* trigonal Hf2Sn3S6Se4 (P3m1), P = 3 GPa: SCAN+rVV10 volume 22.2 Å³/atom